DFT results

crystal	theory	remark	SD over sites of the (+1/-1) CTL (hydridic H only at q = -1) [eV]
H interstitial in amorphous In-Ga-Mg-O (In:Ga:Mg = 1:1:1)	HSE06 (relaxed in HSE06)	a learned potential made the glass; not checked against measurements; the RPA puts such levels lower in energy	0.16